DFT results

C (No. 227), Si substitutional (Si_{C}), electrically neutral, 1x10^20 defects/cc by PBEsol (partly with r2SCAN force constants) + T-matrix and Boltzmann transport (remark: the same calculation in r2SCAN missed its lab check) → average inverse relaxation time for phonon-defect scattering at 4 THz 0.17 ns⁻¹, average inverse relaxation time for phonon-defect scattering at 6 THz 0.96 ns⁻¹, average inverse relaxation time for phonon-defect scattering at 8 THz 4.0 ns⁻¹, average inverse relaxation time for phonon-defect scattering at 12 THz 110 ns⁻¹, average inverse relaxation time for phonon-defect scattering at 16 THz 150 ns⁻¹, average inverse relaxation time for phonon-defect scattering at 24 THz 79 ns⁻¹
zinc-blende AlAs (No. 216), Se atom occupying an As lattice site (Se_{As}), charge state +1, free-carrier scattering neglected, defect concentration 1 × 10²⁰ cm⁻³ by HSE06 (partly with r2SCAN force constants) + T-matrix and Boltzmann transport (remark: the same calculation in r2SCAN missed its lab check on dopants that give free carriers; the defect's scattering is probably a little low; the change in the bonds probably reaches beyond the atoms calculated) → average inverse relaxation time for phonon-defect scattering at 0.5 THz 0.00060 ns⁻¹, average inverse relaxation time for phonon-defect scattering at 1 THz 0.011 ns⁻¹, average inverse relaxation time for phonon-defect scattering at 1.5 THz 0.076 ns⁻¹, average inverse relaxation time for phonon-defect scattering at 2 THz 0.45 ns⁻¹, average inverse relaxation time for phonon-defect scattering at 3 THz 4.2 ns⁻¹, average inverse relaxation time for phonon-defect scattering at 4 THz 2.5 ns⁻¹
zinc-blende GaAs, Au atom occupying a Ga lattice site (Au_{Ga}), charge state -2, free-carrier scattering neglected, defect concentration 1 × 10²⁰ cm⁻³ by HSE06 (partly with r2SCAN force constants) + T-matrix and Boltzmann transport (remark: the same calculation in r2SCAN missed its lab check on dopants that give free carriers; the defect's scattering is probably a little low; from a small supercell, whose images affect the defect strongly) → average inverse relaxation time for phonon-defect scattering at 0.5 THz 0.073 ns⁻¹, average inverse relaxation time for phonon-defect scattering at 1 THz 7.1 ns⁻¹, average inverse relaxation time for phonon-defect scattering at 1.5 THz 62 ns⁻¹, average inverse relaxation time for phonon-defect scattering at 2 THz 38 ns⁻¹, average inverse relaxation time for phonon-defect scattering at 3 THz 61 ns⁻¹, average inverse relaxation time for phonon-defect scattering at 4 THz 14 ns⁻¹
4H-SiC (P63mc), H on C's site, 4H polytype, quasi-cubic (k) C site, charge +1, H relaxed off the site, no free-carrier scattering, 1e20 defects/cm³ by r2SCAN + T-matrix and Boltzmann transport (remark: this method missed its lab check on dopants that give free carriers; the defect's scattering is probably a little low) → average inverse relaxation time for phonon-defect scattering at 2 THz 5.9 ns⁻¹, average inverse relaxation time for phonon-defect scattering at 3 THz 96 ns⁻¹, average inverse relaxation time for phonon-defect scattering at 4 THz 320 ns⁻¹, average inverse relaxation time for phonon-defect scattering at 6 THz 100 ns⁻¹, average inverse relaxation time for phonon-defect scattering at 8 THz 160 ns⁻¹, average inverse relaxation time for phonon-defect scattering at 12 THz 120 ns⁻¹
wurtzite ZnO (P63mc), Li on Zn's site, charge -1, no free-carrier scattering, 1e20 defects/cm³ by HSE06 (partly with r2SCAN force constants) + T-matrix and Boltzmann transport (remark: the same calculation in r2SCAN missed its lab check on dopants that give free carriers; the defect's scattering is probably a little low; the longest shear waves are probably too slow) → average inverse relaxation time for phonon-defect scattering at 0.5 THz 0.014 ns⁻¹, average inverse relaxation time for phonon-defect scattering at 1 THz 0.21 ns⁻¹
cubic BAs, H atom occupying an As lattice site (H_{As}), q = -1, spin 1/2, with off-center relaxation of H, defects at 1×10²⁶ m⁻³, phonon-electron scattering omitted by HSE06 (partly with r2SCAN force constants) + T-matrix and Boltzmann transport (remark: the same calculation in r2SCAN missed its lab check on dopants that give free carriers; leaves out scattering by the defect's spin or reorientation) → average inverse relaxation time for phonon-defect scattering at 1.5 THz 1.2 ns⁻¹, average inverse relaxation time for phonon-defect scattering at 2 THz 4.0 ns⁻¹, average inverse relaxation time for phonon-defect scattering at 3 THz 26 ns⁻¹, average inverse relaxation time for phonon-defect scattering at 4 THz 95 ns⁻¹, average inverse relaxation time for phonon-defect scattering at 6 THz 89 ns⁻¹, average inverse relaxation time for phonon-defect scattering at 8 THz 91 ns⁻¹
tetragonal rutile SnO₂, vacant O lattice site, electrically neutral, 1x10^20 defects/cc by HSE06 (partly with r2SCAN force constants) + T-matrix and Boltzmann transport (remark: the same calculation in r2SCAN missed its lab check; a lower structure may have been missed; this charge state may not be the stable one) → average inverse relaxation time for phonon-defect scattering at 1.5 THz 19 ns⁻¹, average inverse relaxation time for phonon-defect scattering at 2 THz 180 ns⁻¹, average inverse relaxation time for phonon-defect scattering at 3 THz 65 ns⁻¹, average inverse relaxation time for phonon-defect scattering at 4 THz 65 ns⁻¹, average inverse relaxation time for phonon-defect scattering at 6 THz 46 ns⁻¹, average inverse relaxation time for phonon-defect scattering at 8 THz 71 ns⁻¹
wurtzite AlN, H atom occupying a N lattice site (H_{N}), charge state 0, off-center H resembling a vacancy-interstitial pair, defect density 1e20 cm⁻³ by r2SCAN + T-matrix and Boltzmann transport (remark: this method missed its lab check) → average inverse relaxation time for phonon-defect scattering at 2 THz 1.7 ns⁻¹, average inverse relaxation time for phonon-defect scattering at 3 THz 13 ns⁻¹, average inverse relaxation time for phonon-defect scattering at 4 THz 87 ns⁻¹, average inverse relaxation time for phonon-defect scattering at 6 THz 150 ns⁻¹, average inverse relaxation time for phonon-defect scattering at 8 THz 110 ns⁻¹, average inverse relaxation time for phonon-defect scattering at 12 THz 120 ns⁻¹
MgO (Fm-3m), Sn on Mg's site, neutral, 1e20 defects/cm³ by PBEsol (partly with r2SCAN force constants) + T-matrix and Boltzmann transport (remark: the same calculation in r2SCAN missed its lab check) → average inverse relaxation time for phonon-defect scattering at 2 THz 2.8 ns⁻¹, average inverse relaxation time for phonon-defect scattering at 3 THz 54 ns⁻¹, average inverse relaxation time for phonon-defect scattering at 4 THz 360 ns⁻¹, average inverse relaxation time for phonon-defect scattering at 6 THz 110 ns⁻¹, average inverse relaxation time for phonon-defect scattering at 8 THz 130 ns⁻¹, average inverse relaxation time for phonon-defect scattering at 12 THz 180 ns⁻¹
beta-Ga₂O₃, F atom occupying an O lattice site (F_{O}), 1 × 10²⁰ defects per cm³ in charge state +1, on the three-coordinate oxygen site next to two octahedrally coordinated gallium atoms, excluding scattering by free carriers by PBEsol (partly with r2SCAN force constants) + T-matrix and Boltzmann transport (remark: the same calculation in r2SCAN missed its lab check on dopants that give free carriers; the defect's scattering is probably a little low; the longest shear waves are probably too slow) → average inverse relaxation time for phonon-defect scattering at 1 THz 0.10 ns⁻¹
zinc-blende GaP, Y atom occupying a Ga lattice site (Y_{Ga}), electrically neutral, 1x10^20 defects/cc by HSE06 (partly with r2SCAN force constants) + T-matrix and Boltzmann transport (remark: the same calculation in r2SCAN missed its lab check; from a small supercell, whose images affect the defect strongly) → average inverse relaxation time for phonon-defect scattering at 0.5 THz 0.054 ns⁻¹, average inverse relaxation time for phonon-defect scattering at 1 THz 1.2 ns⁻¹, average inverse relaxation time for phonon-defect scattering at 1.5 THz 16 ns⁻¹, average inverse relaxation time for phonon-defect scattering at 2 THz 230 ns⁻¹, average inverse relaxation time for phonon-defect scattering at 3 THz 79 ns⁻¹
c-Si, Ir substitutional (Ir_{Si}), uncharged, spin moment 1 μB per defect, 1e20 defects per cm³ by PBEsol (partly with r2SCAN force constants) + T-matrix and Boltzmann transport (remark: the same calculation in r2SCAN missed its lab check; leaves out scattering by the defect's spin or reorientation; rough, as its electronic state depends on the k-points) → average inverse relaxation time for phonon-defect scattering at 1 THz 3.4 ns⁻¹, average inverse relaxation time for phonon-defect scattering at 1.5 THz 67 ns⁻¹, average inverse relaxation time for phonon-defect scattering at 2 THz 600 ns⁻¹, average inverse relaxation time for phonon-defect scattering at 3 THz 170 ns⁻¹, average inverse relaxation time for phonon-defect scattering at 4 THz 110 ns⁻¹, average inverse relaxation time for phonon-defect scattering at 6 THz 100 ns⁻¹
c-In₂O₃, interstitial Al (Alᵢ), charge state +3, free-carrier scattering neglected, defect concentration 1 × 10²⁰ cm⁻³ by PBEsol (partly with r2SCAN force constants) + T-matrix and Boltzmann transport (remark: the same calculation in r2SCAN missed its lab check on dopants that give free carriers; the defect's scattering is probably a little low) → average inverse relaxation time for phonon-defect scattering at 0.5 THz 0.29 ns⁻¹, average inverse relaxation time for phonon-defect scattering at 1 THz 6.9 ns⁻¹, average inverse relaxation time for phonon-defect scattering at 1.5 THz 73 ns⁻¹, average inverse relaxation time for phonon-defect scattering at 2 THz 99 ns⁻¹, average inverse relaxation time for phonon-defect scattering at 3 THz 140 ns⁻¹, average inverse relaxation time for phonon-defect scattering at 4 THz 140 ns⁻¹
diamond-cubic Ge (No. 227), Pt substitutional (Pt_{Ge}), electrically neutral, 1x10^20 defects/cc by HSE06 (partly with r2SCAN force constants) + T-matrix and Boltzmann transport (remark: the same calculation in r2SCAN missed its lab check; rough, as its electronic state depends on the k-points; rough, as an atom is too loosely held to be harmonic; the force constants are rough) → average inverse relaxation time for phonon-defect scattering at 0.5 THz 69 ns⁻¹, average inverse relaxation time for phonon-defect scattering at 1 THz 24 ns⁻¹, average inverse relaxation time for phonon-defect scattering at 1.5 THz 37 ns⁻¹, average inverse relaxation time for phonon-defect scattering at 2 THz 110 ns⁻¹, average inverse relaxation time for phonon-defect scattering at 3 THz 82 ns⁻¹, average inverse relaxation time for phonon-defect scattering at 4 THz 31 ns⁻¹
BN (F-43m), interstitial Mg, charge +2, no free-carrier scattering, 1e20 defects/cm³ by PBEsol (partly with r2SCAN force constants) + T-matrix and Boltzmann transport (remark: the same calculation in r2SCAN missed its lab check on dopants that give free carriers; the defect's scattering is probably a little low; from a small supercell, whose images affect the defect strongly) → average inverse relaxation time for phonon-defect scattering at 3 THz 1.1 ns⁻¹, average inverse relaxation time for phonon-defect scattering at 4 THz 4.0 ns⁻¹, average inverse relaxation time for phonon-defect scattering at 6 THz 37 ns⁻¹, average inverse relaxation time for phonon-defect scattering at 8 THz 290 ns⁻¹, average inverse relaxation time for phonon-defect scattering at 12 THz 300 ns⁻¹, average inverse relaxation time for phonon-defect scattering at 16 THz 160 ns⁻¹
ZnInGaO4 (R3m), Be on Zn's site, ordered model, neutral, 1e20 defects/cm³ by HSE06 (partly with r2SCAN force constants) + T-matrix and Boltzmann transport (remark: the same calculation in r2SCAN missed its lab check; the real, disordered material conducts heat much less well) → average inverse relaxation time for phonon-defect scattering at 0.5 THz 0.015 ns⁻¹, average inverse relaxation time for phonon-defect scattering at 1 THz 0.19 ns⁻¹, average inverse relaxation time for phonon-defect scattering at 1.5 THz 0.85 ns⁻¹, average inverse relaxation time for phonon-defect scattering at 2 THz 2.1 ns⁻¹, average inverse relaxation time for phonon-defect scattering at 3 THz 36 ns⁻¹, average inverse relaxation time for phonon-defect scattering at 4 THz 48 ns⁻¹
hexagonal GaN, Zr atom occupying a Ga lattice site (Zr_{Ga}), charge state +1, free-carrier scattering neglected, defect concentration 1 × 10²⁰ cm⁻³ by PBEsol (partly with r2SCAN force constants) + T-matrix and Boltzmann transport (remark: the same calculation in r2SCAN missed its lab check on dopants that give free carriers; the defect's scattering is probably a little low; from a small supercell, whose images affect the defect strongly) → average inverse relaxation time for phonon-defect scattering at 1 THz 0.11 ns⁻¹, average inverse relaxation time for phonon-defect scattering at 1.5 THz 0.57 ns⁻¹, average inverse relaxation time for phonon-defect scattering at 2 THz 2.0 ns⁻¹, average inverse relaxation time for phonon-defect scattering at 3 THz 20 ns⁻¹, average inverse relaxation time for phonon-defect scattering at 4 THz 52 ns⁻¹, average inverse relaxation time for phonon-defect scattering at 6 THz 17 ns⁻¹
zinc-blende Ge₀.₅Si₀.₅, interstitial Fe (Feᵢ), ordered host lattice, charge-neutral defect with 2 unpaired electron spins, N_defect = 1 x 10^20 cm^-3 by HSE06 (partly with r2SCAN force constants) + T-matrix and Boltzmann transport (remark: the same calculation in r2SCAN missed its lab check; leaves out scattering by the defect's spin or reorientation; from a small supercell, whose images affect the defect strongly; the real, disordered material conducts heat much less well) → average inverse relaxation time for phonon-defect scattering at 0.5 THz 0.0071 ns⁻¹, average inverse relaxation time for phonon-defect scattering at 1 THz 0.13 ns⁻¹, average inverse relaxation time for phonon-defect scattering at 1.5 THz 0.88 ns⁻¹, average inverse relaxation time for phonon-defect scattering at 2 THz 4.2 ns⁻¹, average inverse relaxation time for phonon-defect scattering at 3 THz 34 ns⁻¹, average inverse relaxation time for phonon-defect scattering at 4 THz 36 ns⁻¹
monoclinic HfO₂ (No. 14), S atom occupying an O lattice site (S_{O}), neutral defect at a three-coordinate O site, S displaced from the site on relaxation, 1×10²⁰ defects per cm³ by r2SCAN + T-matrix and Boltzmann transport (remark: this method missed its lab check; the host's anharmonic force constants fit less well than usual) → average inverse relaxation time for phonon-defect scattering at 1.5 THz 2.2 ns⁻¹, average inverse relaxation time for phonon-defect scattering at 2 THz 9.5 ns⁻¹, average inverse relaxation time for phonon-defect scattering at 3 THz 54 ns⁻¹, average inverse relaxation time for phonon-defect scattering at 4 THz 66 ns⁻¹, average inverse relaxation time for phonon-defect scattering at 6 THz 100 ns⁻¹, average inverse relaxation time for phonon-defect scattering at 8 THz 120 ns⁻¹
β-Si₃N₄, Sn atom occupying a Si lattice site (Sn_{Si}), electrically neutral, 1x10^20 defects/cc by r2SCAN + T-matrix and Boltzmann transport (remark: this method missed its lab check; this method makes the pure crystal's conductivity far too high) → average inverse relaxation time for phonon-defect scattering at 2 THz 3.5 ns⁻¹, average inverse relaxation time for phonon-defect scattering at 3 THz 80 ns⁻¹, average inverse relaxation time for phonon-defect scattering at 4 THz 400 ns⁻¹, average inverse relaxation time for phonon-defect scattering at 6 THz 120 ns⁻¹, average inverse relaxation time for phonon-defect scattering at 8 THz 150 ns⁻¹, average inverse relaxation time for phonon-defect scattering at 12 THz 120 ns⁻¹
cubic InAs (No. 216), Cl atom occupying an As lattice site (Cl_{As}), charge state +2, free-carrier scattering neglected, defect concentration 1 × 10²⁰ cm⁻³ by PBEsol (partly with r2SCAN force constants) + T-matrix and Boltzmann transport (remark: the same calculation in r2SCAN missed its lab check on dopants that give free carriers; the defect's scattering is probably a little low; the host's gap nearly or wholly closes in this functional) → average inverse relaxation time for phonon-defect scattering at 0.5 THz 0.35 ns⁻¹, average inverse relaxation time for phonon-defect scattering at 1 THz 16 ns⁻¹, average inverse relaxation time for phonon-defect scattering at 1.5 THz 54 ns⁻¹, average inverse relaxation time for phonon-defect scattering at 2 THz 33 ns⁻¹
wurtzite BeO (No. 186), vacant O lattice site, electrically neutral, 1x10^20 defects/cc by r2SCAN + T-matrix and Boltzmann transport (remark: this method missed its lab check; a lower structure may have been missed; this charge state may not be the stable one) → average inverse relaxation time for phonon-defect scattering at 3 THz 0.35 ns⁻¹, average inverse relaxation time for phonon-defect scattering at 4 THz 1.1 ns⁻¹, average inverse relaxation time for phonon-defect scattering at 6 THz 5.9 ns⁻¹, average inverse relaxation time for phonon-defect scattering at 8 THz 22 ns⁻¹, average inverse relaxation time for phonon-defect scattering at 12 THz 68 ns⁻¹, average inverse relaxation time for phonon-defect scattering at 16 THz 81 ns⁻¹
ZB InP, F atom occupying a P lattice site (F_{P}), 1E20 defects/cm3 of charge +2, F relaxes away from the ideal site, phonon scattering by carriers not included by PBEsol (partly with r2SCAN force constants) + T-matrix and Boltzmann transport (remark: the same calculation in r2SCAN missed its lab check on dopants that give free carriers; the defect's scattering is probably a little low; rough, as an atom is too loosely held to be harmonic) → average inverse relaxation time for phonon-defect scattering at 0.5 THz 1.2 ns⁻¹, average inverse relaxation time for phonon-defect scattering at 1 THz 130 ns⁻¹, average inverse relaxation time for phonon-defect scattering at 1.5 THz 70 ns⁻¹, average inverse relaxation time for phonon-defect scattering at 2 THz 68 ns⁻¹, average inverse relaxation time for phonon-defect scattering at 3 THz 95 ns⁻¹
B3 AlP, Sb atom occupying an Al lattice site (Sb_{Al}), electrically neutral, 1x10^20 defects/cc by PBEsol (partly with r2SCAN force constants) + T-matrix and Boltzmann transport (remark: the same calculation in r2SCAN missed its lab check; from a small supercell, whose images affect the defect strongly; the force constants are rough) → average inverse relaxation time for phonon-defect scattering at 1 THz 10 ns⁻¹, average inverse relaxation time for phonon-defect scattering at 1.5 THz 850 ns⁻¹, average inverse relaxation time for phonon-defect scattering at 2 THz 81 ns⁻¹, average inverse relaxation time for phonon-defect scattering at 3 THz 150 ns⁻¹, average inverse relaxation time for phonon-defect scattering at 4 THz 89 ns⁻¹, average inverse relaxation time for phonon-defect scattering at 6 THz 67 ns⁻¹
corundum (Al₂O₃), interstitial Fe (Feᵢ), charge state +2, free-carrier scattering neglected, defect concentration 1 × 10²⁰ cm⁻³ by PBEsol (partly with r2SCAN force constants) + T-matrix and Boltzmann transport (remark: the same calculation in r2SCAN missed its lab check on dopants that give free carriers; the defect's scattering is probably a little low) → average inverse relaxation time for phonon-defect scattering at 2 THz 1.3 ns⁻¹, average inverse relaxation time for phonon-defect scattering at 3 THz 6.8 ns⁻¹, average inverse relaxation time for phonon-defect scattering at 4 THz 24 ns⁻¹, average inverse relaxation time for phonon-defect scattering at 6 THz 170 ns⁻¹, average inverse relaxation time for phonon-defect scattering at 8 THz 180 ns⁻¹, average inverse relaxation time for phonon-defect scattering at 12 THz 190 ns⁻¹
zinc-blende BP (No. 216), interstitial As (Asᵢ), charge state -1, free-carrier scattering neglected, defect concentration 1 × 10²⁰ cm⁻³ by HSE06 (partly with r2SCAN force constants) + T-matrix and Boltzmann transport (remark: the same calculation in r2SCAN missed its lab check on dopants that give free carriers; from a small supercell, whose images affect the defect strongly) → average inverse relaxation time for phonon-defect scattering at 1.5 THz 0.35 ns⁻¹, average inverse relaxation time for phonon-defect scattering at 2 THz 1.3 ns⁻¹, average inverse relaxation time for phonon-defect scattering at 3 THz 13 ns⁻¹, average inverse relaxation time for phonon-defect scattering at 4 THz 250 ns⁻¹, average inverse relaxation time for phonon-defect scattering at 6 THz 170 ns⁻¹, average inverse relaxation time for phonon-defect scattering at 8 THz 150 ns⁻¹